Simulation summary

NaCu$_{3}$Ru$_{2}$S$_{6}$ [No. 12] by DFT (PBE) => volume per atom 20.1 Å³ per atom
Ta$_{2}$IrCo$_{5}$ [No. 38], -3.6% biaxial strain in the (010) plane by MACE-MPA-0 (machine-learned potential) => volume per atom 12.3 Å³ per atom